DFT results

With GGA-PBEsol, we obtain for Ac2HfN2S2 (#139) an onset energy of strong light absorption (abs. coeff. 10/μm) of 2.620 eV, a reflectance at 589 nm of 27.54 %, a n(589 nm) of 3.185, an absorption index k at 589 nm of 0.258, a n(193 nm) of 2.343 and an absorption index k at 193 nm of 2.043. Calculations on SbNO2F6 (#65) (at 4 GPa) with DD-r2SCANH yield an onset energy of strong light absorption (abs. coeff. 10/μm) of 9.949 eV, a reflectance at 589 nm of 3.171 %, a n(589 nm) of 1.433, an absorption index k at 589 nm of 0.000, a n(193 nm) of 1.494 and an absorption index k at 193 nm of 0.000. Calculations on Ga6PAs5 (#146) with GGA-PBEsol yield an onset energy of strong light absorption (abs. coeff. 10/μm) of 1.987 eV, a reflectance at 589 nm of 39.83 %, a n(589 nm) of 4.322, an absorption index k at 589 nm of 0.639, a n(193 nm) of 1.103 and an absorption index k at 193 nm of 2.644. With HSE06, we obtain for Ba2BiTaO6 (#12) (uniaxially strained by -0.75% along [001]) an onset energy of strong light absorption (abs. coeff. 10/μm) of 4.302 eV, a reflectance at 589 nm of 13.79 %, a n(589 nm) of 2.181, an absorption index k at 589 nm of 0.000, a n(193 nm) of 2.677 and an absorption index k at 193 nm of 1.094. Calculations on Sr2GeS3 (C2/c) with r²SCAN yield an onset energy of strong light absorption (abs. coeff. 10/μm) of 2.983 eV, a reflectance at 589 nm of 22.00 %, a n(589 nm) of 2.767, an absorption index k at 589 nm of 0.000, a n(193 nm) of 1.622 and an absorption index k at 193 nm of 1.317. Calculations on SrSbAsO6 (#149) with r²SCAN yield an onset energy of strong light absorption (abs. coeff. 10/μm) of 4.883 eV, a reflectance at 589 nm of 9.085 %, a n(589 nm) of 1.863, an absorption index k at 589 nm of 0.000, a n(193 nm) of 1.873 and an absorption index k at 193 nm of 0.536. Calculations on Y2Sc2InN5 (#71) with HSE06 yield an onset energy of strong light absorption (abs. coeff. 10/μm) of 2.669 eV, a reflectance at 589 nm of 26.36 %, a n(589 nm) of 3.111, an absorption index k at 589 nm of 0.019, a n(193 nm) of 2.672 and an absorption index k at 193 nm of 1.320. With SCAN0, we obtain for Mg3Zn3Se5Te (#156) (in the unit cell of Cd3Zn3Se5Te) an onset energy of strong light absorption (abs. coeff. 10/μm) of 4.379 eV, a reflectance at 589 nm of 15.17 %, a n(589 nm) of 2.276, an absorption index k at 589 nm of 0.000, a n(193 nm) of 2.834 and an absorption index k at 193 nm of 1.466. Calculations on InSeCl (#59) (in the unit cell of ScSeCl) with MS1 yield an onset energy of strong light absorption (abs. coeff. 10/μm) of 2.996 eV, a reflectance at 589 nm of 21.05 %, a n(589 nm) of 2.694, an absorption index k at 589 nm of 0.056, a n(193 nm) of 2.353 and an absorption index k at 193 nm of 1.483. With M08-HX, we obtain for Cu2ZnSnS4 (Pmn21) (at 12 GPa) an onset energy of strong light absorption (abs. coeff. 10/μm) of 4.981 eV, a reflectance at 589 nm of 15.71 %, a n(589 nm) of 2.313, an absorption index k at 589 nm of 0.000, a n(193 nm) of 2.877 and an absorption index k at 193 nm of 0.522. Experimentally, Cu2ZnSnS4 (I-4) at ambient pressure has a refractive index of 2.812 (at 619.9 nm, 300 K, spectroscopic ellipsometry). With r²SCAN, we obtain for hexagonal SrNiO3 (P63/mmc) (at 9 GPa) an onset energy of strong light absorption (abs. coeff. 10/μm) of 2.140 eV and a n(193 nm) of 1.466. With SCAN0, we obtain for PbZnSe2 (#26) an onset energy of strong light absorption (abs. coeff. 10/μm) of 3.662 eV, a reflectance at 589 nm of 20.33 %, a n(589 nm) of 2.642, an absorption index k at 589 nm of 0.000, a n(193 nm) of 1.826 and an absorption index k at 193 nm of 2.019. Calculations on SiH4 (#15) (at 4 GPa) with r2SCAN+D3(BJ) yield an onset energy of strong light absorption (abs. coeff. 10/μm) of 6.653 eV, a reflectance at 589 nm of 8.997 %, a n(589 nm) of 1.857, an absorption index k at 589 nm of 0.000, a n(193 nm) of 2.619 and an absorption index k at 193 nm of 0.089. With EV93, we obtain for Ta2VO6 (#136) (remark: not the ground state) an onset energy of strong light absorption (abs. coeff. 10/μm) of 0.944 eV, a reflectance at 589 nm of 14.00 %, a n(589 nm) of 1.886, an absorption index k at 589 nm of 0.666, a n(193 nm) of 2.067 and an absorption index k at 193 nm of 1.368. With GGA-PBEsol, we obtain for Cu2InGaS4 (#121) an onset energy of strong light absorption (abs. coeff. 10/μm) of 1.688 eV, a reflectance at 589 nm of 27.12 %, a n(589 nm) of 2.964, an absorption index k at 589 nm of 0.744, a n(193 nm) of 1.962 and an absorption index k at 193 nm of 2.065. With r²SCAN, we obtain for Pb4GeS5 (#79) an onset energy of strong light absorption (abs. coeff. 10/μm) of 1.756 eV, a reflectance at 589 nm of 43.62 %, a n(589 nm) of 4.696, an absorption index k at 589 nm of 0.936, a n(193 nm) of 1.001 and an absorption index k at 193 nm of 1.804. Calculations on SiC2N4 (Pn-3m) (+3.6% biaxial strain in the (111) plane, other dimensions held) with HSE06 yield an onset energy of strong light absorption (abs. coeff. 10/μm) of 5.636 eV, a reflectance at 589 nm of 5.276 %, a n(589 nm) of 1.596, an absorption index k at 589 nm of 0.000, a n(193 nm) of 1.791 and an absorption index k at 193 nm of 1.345. With r2SCAN0, we obtain for tetragonal AgGaS2 ((100) plane strained biaxially by +1.2%) an onset energy of strong light absorption (abs. coeff. 10/μm) of 4.269 eV, a reflectance at 589 nm of 16.52 %, a n(589 nm) of 2.370, an absorption index k at 589 nm of 0.000, a n(193 nm) of 2.847 and an absorption index k at 193 nm of 1.054. In experiments on unstrained AgGaS2 (chalcopyrite, I-42d), the refractive index is 2.4. With HSE06, we obtain for LiSeAsS (#8) an onset energy of strong light absorption (abs. coeff. 10/μm) of 0.975 eV, a reflectance at 589 nm of 41.12 %, a n(589 nm) of 3.443, an absorption index k at 589 nm of 1.911, a n(193 nm) of 2.410 and an absorption index k at 193 nm of 1.459. Calculations on orthorhombic SnSe (#62) ([100]–[010] shear strain: +3.6%) with rev-vdW-DF2 yield an onset energy of strong light absorption (abs. coeff. 10/μm) of 1.257 eV, a reflectance at 589 nm of 52.89 %, a n(589 nm) of 4.928, an absorption index k at 589 nm of 2.588, a n(193 nm) of 0.919 and an absorption index k at 193 nm of 1.853. Measurements on unstrained SnSe (Pnma) find a refractive index of 3.595 (extrapolated to infinite wavelength). With TASK, we obtain for AgAlGeS4 (I-4) an onset energy of strong light absorption (abs. coeff. 10/μm) of 3.806 eV, a reflectance at 589 nm of 15.35 %, a n(589 nm) of 2.288, an absorption index k at 589 nm of 0.000, a n(193 nm) of 2.624 and an absorption index k at 193 nm of 1.385. With DD-r2SCANH, we obtain for Mg2PbZnS4 (#6) an onset energy of strong light absorption (abs. coeff. 10/μm) of 3.439 eV, a reflectance at 589 nm of 17.30 %, a n(589 nm) of 2.424, an absorption index k at 589 nm of 0.000, a n(193 nm) of 2.407 and an absorption index k at 193 nm of 1.629. Calculations on hexagonal WSi2 (P6222) (+1% uniaxial strain along [0001]) with r²SCAN yield an onset energy of strong light absorption (abs. coeff. 10/μm) of 1.259 eV, a reflectance at 589 nm of 55.90 %, a n(589 nm) of 6.031, an absorption index k at 589 nm of 2.295, a n(193 nm) of 2.525 and an absorption index k at 193 nm of 3.497. Experimentally, unstrained WSi2 (C11b, I4/mmm) has a refractive index of 1.073 (single crystal, at 193.7 nm, along c, reflectivity and ellipsometry). With DD-r2SCANH, we obtain for BaAl2TiO6 (R-3) (on the lattice of BaAl2HfO6) an onset energy of strong light absorption (abs. coeff. 10/μm) of 6.208 eV, a reflectance at 589 nm of 7.551 %, a n(589 nm) of 1.758, an absorption index k at 589 nm of 0.000, a n(193 nm) of 2.484 and an absorption index k at 193 nm of 0.459.